Simulation summary

## bixbyite In2O3 [Ia-3], O interstitial complexed with W at the In position, charge +1, C1 symmetry, atom: the defect's O, with 1 W, 2 In and 4 O as neighbours
r²SCAN results
largest principal self-force constant with all other atoms frozen: 33.5 eV/Å²
self-force constant along the middle principal axis with the rest of the lattice frozen: 15.0 eV/Å²
self-force constant along the softest principal axis with the rest of the lattice frozen: 4.80 eV/Å²

## Y diffusion along the Σ11 (113)[1-10] symmetric tilt grain boundary in fcc Rh
r²SCAN results
remark: this method missed its lab check
segregation energy from the energetically most favorable site in bulk rhodium (negative if exothermic): -0.73 eV